{"compound": "amorphous mixed oxide of indium, gallium and zinc in the atomic proportions 1:1:2", "system": "O atom (bonded to 2 In and 1 Ga; 3.19 Å from the defect) at an O vacancy (charge +2; the missing O was bonded to 1 In, 1 Ga and 2 Zn; nearest metals Zn at 2.4 Å, In at 2.5 Å, Zn at 2.7 Å, Zn at 2.9 Å and Ga at 3.0 Å)", "method": "LAK on r2SCAN geometries", "remark": "such values missed their lab check; a learned potential made the glass; includes a lasting rearrangement of the glass", "C_Q (e²qQ/h) of ¹⁷O [MHz]": 4.04}
{"compound": "amorphous Ga2O3", "system": "O atom (bonded to 3 Ga at 1.91 to 2.04 Å), defect-free, quenched sample 4", "method": "HSE06 on r2SCAN geometries", "remark": "such values missed their lab check; a learned potential made the glass", "C_Q (e²qQ/h) of ¹⁷O [MHz]": 4.52}
{"compound": "amorphous mixed oxide of indium, gallium and zinc in the atomic proportions 10:1:1", "system": "O atom (bonded to 3 In and 1 Zn at 2.04 to 2.41 Å), defect-free, quenched sample 3", "method": "HSE06 on r2SCAN geometries", "remark": "such values missed their lab check; a learned potential made the glass", "C_Q (e²qQ/h) of ¹⁷O [MHz]": -1.31}
{"compound": "amorphous mixed oxide of indium, gallium and zinc in the atomic proportions 5:1:6", "system": "O atom (bonded to 3 In; 3.41 Å from the defect) at interstitial H (charge -1; as H on metal; nearest metals In at 2.1 Å, In at 2.2 Å, In at 2.2 Å, In at 2.9 Å and Zn at 2.9 Å)", "method": "r2SCAN", "remark": "such values missed their lab check; a learned potential made the glass; usually not the lowest form at this charge", "C_Q (e²qQ/h) of ¹⁷O [MHz]": 3.26, "quadrupole asymmetry parameter η": 0.68}
{"compound": "amorphous mixed oxide of indium, gallium and zinc in the atomic proportions 3:2:1", "system": "O atom (bonded to 3 In and 1 Ga at 1.94 to 2.28 Å), defect-free, quenched sample 2", "method": "r2SCAN with semicore states", "remark": "such values missed their lab check; a learned potential made the glass", "C_Q (e²qQ/h) of ¹⁷O [MHz]": -2.61}
{"compound": "amorphous mixed oxide of indium, gallium and zinc in the atomic proportions 2:1:3", "system": "O atom (bonded to 1 In and 3 Zn; 3.40 Å from the defect) at interstitial H (charge -1; as a hydroxyl; nearest metals Zn at 2.5 Å, Zn at 2.5 Å, Zn at 2.6 Å, In at 2.7 Å and In at 2.7 Å)", "method": "r2SCAN", "remark": "such values missed their lab check; a learned potential made the glass; metals trap two of the electrons, and in HSE06 such forms are almost never as stable as charge +1; includes a lasting rearrangement of the glass; the sign means little, as η is near 1", "C_Q (e²qQ/h) of ¹⁷O [MHz]": -2.83, "quadrupole asymmetry parameter η": 0.94}
{"compound": "amorphous mixed oxide of indium, gallium and zinc in the atomic proportions 4:1:1", "system": "O atom (bonded to 4 In; 3.84 Å from the defect) at interstitial H (charge +1; as a hydroxyl; nearest metals Zn at 2.3 Å, In at 2.6 Å, Ga at 2.7 Å, In at 2.7 Å and In at 2.9 Å)", "method": "r2SCAN", "remark": "such values missed their lab check; a learned potential made the glass; includes a lasting rearrangement of the glass", "C_Q (e²qQ/h) of ¹⁷O [MHz]": -1.18, "quadrupole asymmetry parameter η": 0.45}
{"compound": "a-InGaZnO4 cooled at a rate of 270 × 10¹² K/s", "system": "O atom (bonded to 2 In and 1 Ga; to 3 In without the defect; 3.06 Å from the defect) at an O vacancy holding one H (charge -1; as H on metal; the missing O was bonded to 2 In, 1 Ga and 1 Zn; nearest metals Ga at 1.8 Å, Zn at 1.9 Å, In at 2.3 Å, In at 3.5 Å and In at 3.6 Å)", "method": "r2SCAN", "remark": "such values missed their lab check; a learned potential made the glass; metals trap two of the electrons, and in HSE06 such forms are almost never as stable as charge +1; includes a lasting rearrangement of the glass", "C_Q (e²qQ/h) of ¹⁷O [MHz]": 3.64, "quadrupole asymmetry parameter η": 0.14}
{"compound": "amorphous In-Ga-O with In:Ga = 1:1", "system": "O atom (bonded to 1 In and 2 Ga at 1.83 to 2.10 Å), defect-free, quenched sample 1", "method": "LAK on r2SCAN geometries", "remark": "such values missed their lab check; a learned potential made the glass", "C_Q (e²qQ/h) of ¹⁷O [MHz]": 3.17}
{"compound": "amorphous mixed oxide of indium, gallium and zinc in the atomic proportions 3:1:2", "system": "O atom (bonded to 2 In and 1 Ga; 3.04 Å from the defect) at an O vacancy holding one H (charge -1; as H on metal; the missing O was bonded to 4 In; nearest metals In at 1.9 Å, In at 2.0 Å, In at 2.3 Å, In at 2.3 Å and Ga at 3.5 Å)", "method": "LAK on r2SCAN geometries", "remark": "such values missed their lab check; a learned potential made the glass; metals trap two of the electrons, and in HSE06 such forms are almost never as stable as charge +1", "C_Q (e²qQ/h) of ¹⁷O [MHz]": 3.92}
{"compound": "amorphous In-Ga-O with In:Ga = 3:1", "system": "O atom (bonded to 2 In and 2 Ga; 2.67 Å from the defect) at interstitial H (charge -1; as H on metal; nearest metals In at 1.7 Å, Ga at 2.3 Å, In at 3.0 Å, Ga at 3.2 Å and Ga at 3.2 Å)", "method": "HSE06 on r2SCAN geometries", "remark": "such values missed their lab check; a learned potential made the glass; the structure isn't a minimum in HSE06; usually not the lowest form at this charge; includes a lasting rearrangement of the glass", "C_Q (e²qQ/h) of ¹⁷O [MHz]": -2.65}
{"compound": "amorphous mixed oxide of indium, gallium and zinc in the atomic proportions 3:1:1", "system": "O atom (bonded to 2 In and 1 Zn at 1.96 to 2.22 Å), defect-free, quenched sample 4", "method": "r2SCAN", "remark": "such values missed their lab check; a learned potential made the glass", "C_Q (e²qQ/h) of ¹⁷O [MHz]": 4.88, "quadrupole asymmetry parameter η": 0.40}
{"compound": "amorphous mixed oxide of indium, gallium and zinc in the atomic proportions 2:1:2", "system": "O atom (bonded to 2 In and 2 Zn at 2.02 to 2.14 Å), defect-free, quenched sample 3", "method": "LAK on r2SCAN geometries", "remark": "such values missed their lab check; a learned potential made the glass", "C_Q (e²qQ/h) of ¹⁷O [MHz]": -1.41}
{"compound": "amorphous In-Ga-Zn oxide (In:Ga:Zn = 4:2:3)", "system": "O atom (bonded to 2 In and 1 Ga at 1.79 to 2.19 Å), defect-free, quenched sample 6", "method": "r2SCAN with semicore states", "remark": "such values missed their lab check; a learned potential made the glass", "C_Q (e²qQ/h) of ¹⁷O [MHz]": -4.35}
{"compound": "amorphous Ga-Zn-O with Ga:Zn = 1:2", "system": "O atom (bonded to 1 Ga and 2 Zn; 2.92 Å from the defect) at an O vacancy holding one H (charge -1; as H on metal; the missing O was bonded to 2 Ga and 1 Zn; nearest metals Ga at 1.6 Å, Ga at 1.7 Å, Zn at 2.1 Å, Zn at 2.6 Å and Zn at 3.5 Å)", "method": "LAK on r2SCAN geometries", "remark": "such values missed their lab check; a learned potential made the glass; metals trap two of the electrons, and in HSE06 such forms are almost never as stable as charge +1", "C_Q (e²qQ/h) of ¹⁷O [MHz]": 5.00}
{"compound": "amorphous mixed oxide of indium, gallium and zinc in the atomic proportions 1:2:1", "system": "O atom (bonded to 2 In and 1 Ga; 3.19 Å from the defect) at interstitial H (charge +1; as a hydroxyl; nearest metals Ga at 2.5 Å, In at 2.7 Å, Zn at 2.7 Å, In at 2.9 Å and Ga at 2.9 Å)", "method": "LAK on r2SCAN geometries", "remark": "such values missed their lab check; a learned potential made the glass", "C_Q (e²qQ/h) of ¹⁷O [MHz]": -3.95}
{"compound": "amorphous mixed oxide of indium, gallium and zinc in the atomic proportions 2:2:1", "system": "O atom (bonded to 2 In, 1 Ga and 1 Zn at 1.85 to 2.35 Å), defect-free, quenched sample 3", "method": "r2SCAN with semicore states", "remark": "such values missed their lab check; a learned potential made the glass", "C_Q (e²qQ/h) of ¹⁷O [MHz]": -1.94}
{"compound": "amorphous mixed oxide of indium, gallium and zinc in the atomic proportions 2:3:1", "system": "O atom (bonded to 3 Ga at 1.88 to 2.02 Å), defect-free, quenched sample 2", "method": "r2SCAN with semicore states", "remark": "such values missed their lab check; a learned potential made the glass", "C_Q (e²qQ/h) of ¹⁷O [MHz]": 5.17}
{"compound": "amorphous In-Ga-Zn oxide (In:Ga:Zn = 1:4:1)", "system": "O atom (bonded to 3 Ga at 1.85 to 1.94 Å), defect-free, quenched sample 2", "method": "r2SCAN", "remark": "such values missed their lab check; a learned potential made the glass", "C_Q (e²qQ/h) of ¹⁷O [MHz]": 5.56, "quadrupole asymmetry parameter η": 0.22}
{"compound": "amorphous In-Ga-O with In:Ga = 1:5", "system": "O atom (bonded to 3 Ga at 1.83 to 2.02 Å), defect-free, quenched sample 2", "method": "HSE06 on r2SCAN geometries", "remark": "such values missed their lab check; a learned potential made the glass", "C_Q (e²qQ/h) of ¹⁷O [MHz]": 5.41}
{"compound": "amorphous mixed oxide of indium, gallium and zinc in the atomic proportions 5:1:3", "system": "O atom (bonded to 1 In, 1 Ga and 1 Zn; to 2 In, 1 Ga and 1 Zn without the defect; 3.28 Å from the defect) at interstitial H (charge +1; as a hydroxyl; nearest metals Zn at 2.6 Å, In at 2.8 Å, Zn at 2.8 Å, In at 2.9 Å and Ga at 3.0 Å)", "method": "r2SCAN", "remark": "such values missed their lab check; a learned potential made the glass; includes a lasting rearrangement of the glass", "C_Q (e²qQ/h) of ¹⁷O [MHz]": 4.56, "quadrupole asymmetry parameter η": 0.40}
{"compound": "amorphous In-Zn-O with In:Zn = 5:1", "system": "O atom (bonded to 4 In at 2.15 to 2.33 Å), defect-free, quenched sample 1", "method": "HSE06 on r2SCAN geometries", "remark": "such values missed their lab check; a learned potential made the glass", "C_Q (e²qQ/h) of ¹⁷O [MHz]": -2.70}
{"compound": "amorphous Ga-Zn oxide (Ga:Zn = 1:1)", "system": "O atom (bonded to 3 Ga; 3.46 Å from the defect) at interstitial H (charge +1; as a hydroxyl; nearest metals Ga at 2.3 Å, Zn at 2.3 Å, Ga at 2.4 Å, Ga at 2.6 Å and Zn at 2.8 Å)", "method": "LAK on r2SCAN geometries", "remark": "such values missed their lab check; a learned potential made the glass", "C_Q (e²qQ/h) of ¹⁷O [MHz]": 5.67}
{"compound": "amorphous mixed oxide of indium, gallium and zinc in the atomic proportions 2:1:1", "system": "O atom (bonded to 1 In, 2 Ga and 1 Zn at 1.91 to 2.62 Å), defect-free, quenched sample 6", "method": "r2SCAN with semicore states", "remark": "such values missed their lab check; a learned potential made the glass", "C_Q (e²qQ/h) of ¹⁷O [MHz]": 2.86}